According to HSE06 hybrid DFT, Sr2Ra2SiGe in P-4m2 has a volume per atom of 42.5 Å^3/atom.

At the AM05 level, MoHf7 in P4/mmm shows a volume per atom of 20.8 Å^3/atom.

According to r2SCAN+rVV10, Al5NiPtRu3 in P4mm has a volume per atom of 13.1 Å^3/atom.

At the GGA-PBEsol level, Cu5Ni in P2/m shows a volume per atom of 11.1 Å^3/atom.